Calculations on In6SnCl8 (space group R-3) with r²SCAN+rVV10 yield a mean Bader basin volume (In) of 31.9 Å³, a mean Bader basin volume (Sn) of 20.8 Å³ and a mean Bader basin volume (Cl) of 30.8 Å³.

With r²SCAN, we obtain for tetragonal ordered Zr<sub>0.25</sub>Ti<sub>0.75</sub>Zn (space group P4/mmm, No. 123) a mean Bader basin volume (Zr) of 16.0 Å³, a mean Bader basin volume (Ti) of 12.4 Å³ and a mean Bader basin volume (Zn) of 18.8 Å³.

With r²SCAN, we obtain for tetragonal AlIn<sub>3</sub>Ba (space group I4mm, No. 107) a mean Bader basin volume (Ba) of 29.2 Å³, a mean Bader basin volume (In) of 30.8 Å³ and a mean Bader basin volume (Al) of 20.2 Å³.

Calculations on orthorhombic ZnAuCa (space group Imm2, No. 44) with r²SCAN yield a mean Bader basin volume (Ca) of 14.1 Å³, a mean Bader basin volume (Au) of 30.8 Å³ and a mean Bader basin volume (Zn) of 19.4 Å³.

Calculations on monoclinic ZnAu<sub>3</sub>Ag<sub>4</sub> (space group C2/m, No. 12) with r²SCAN yield a mean Bader basin volume (Ag) of 16.4 Å³, a mean Bader basin volume (Au) of 19.0 Å³ and a mean Bader basin volume (Zn) of 13.2 Å³.

With r²SCAN, we obtain for rhombohedral Ir<sub>3</sub>SrGe<sub>7</sub> (space group R-3c, No. 167) a mean Bader basin volume (Sr) of 16.0 Å³, a mean Bader basin volume (Ir) of 21.1 Å³ and a mean Bader basin volume (Ge) of 15.8 Å³.

With r²SCAN, we obtain for Y3Ag3Zn8 (space group Immm) a mean Bader basin volume (Y) of 16.4 Å³, a mean Bader basin volume (Ag) of 20.8 Å³ and a mean Bader basin volume (Zn) of 17.9 Å³.

With r²SCAN, we obtain for monoclinic Pt<sub>2</sub>PdSr<sub>8</sub> (space group C2/m, No. 12) a mean Bader basin volume (Sr) of 32.9 Å³, a mean Bader basin volume (Pd) of 59.6 Å³ and a mean Bader basin volume (Pt) of 58.4 Å³.

Calculations on orthorhombic TaCu<sub>2</sub>NaS<sub>4</sub> (space group Ama2, No. 40) with r²SCAN yield a mean Bader basin volume (Na) of 11.0 Å³, a mean Bader basin volume (Cu) of 13.9 Å³, a mean Bader basin volume (Ta) of 14.1 Å³ and a mean Bader basin volume (S) of 32.8 Å³.

Calculations on Zn2FeTaO6 (space group P21/m) with r²SCAN+U yield a mean Bader basin volume (Zn) of 9.3 Å³, a mean Bader basin volume (Fe) of 7.6 Å³, a mean Bader basin volume (Ta) of 8.8 Å³ and a mean Bader basin volume (O) of 11.6 Å³.

Calculations on monoclinic GaCr<sub>6</sub>ScGe<sub>5</sub> (space group Pm, No. 6) with r²SCAN yield a mean Bader basin volume (Sc) of 11.5 Å³, a mean Bader basin volume (Cr) of 12.1 Å³, a mean Bader basin volume (Ga) of 16.1 Å³ and a mean Bader basin volume (Ge) of 19.7 Å³.

Calculations on orthorhombic Sn<sub>2</sub>RhSr (space group Cmcm, No. 63) with r²SCAN yield a mean Bader basin volume (Sr) of 19.7 Å³, a mean Bader basin volume (Rh) of 23.4 Å³ and a mean Bader basin volume (Sn) of 27.4 Å³.